DFT results

When Bi<sub>2</sub>TcO<sub>5</sub> (C2/m) is calculated with DFT-r2SCAN, the volume is 14.7 Å³ per atom.
We ran DFT-PBE on Rb<sub>2</sub>Pb<sub>2</sub>S<sub>3</sub> (I2<sub>1</sub>3) and found that its computed least direct gap is 1.65 eV.
We ran DFT-r2SCAN on CaMg2N2 (P-3m1) and found that its net moment is 0.00 μB per atom.
When TmMg<sub>3</sub> (Fm-3m) is calculated with DFT-r2SCAN, the energy of formation is -0.06 eV per atom.
When K<sub>2</sub>NiIO<sub>6</sub> (P1) (double counting: following, kelvin: 600) is calculated with PBEsol+DMFT at 600 K, paramagnetic, the gap of the paramagnet by DMFT is 0.3 eV, the paramagnet's largest lasting local moment along one axis by DMFT is 1.0 μB and the largest instantaneous local moment along one axis by DMFT is 1.37 μB.
When NaTiO(AsO<sub>4</sub>) (P2<sub>1</sub>/c) is calculated with DFT-r2SCAN, the volume is 12.1 Å³ per atom.
When LiTaS3 (Pnma) (no spin) is calculated with DFT-r2SCAN, the volume is 20.5 Å³ per atom.
When CeBe<sub>3</sub>Ta<sub>4</sub>O<sub>12</sub> (P-1) is calculated with r²SCAN+U (remark: the magnetic order is undecided), the net moment is 0.00 μB per atom.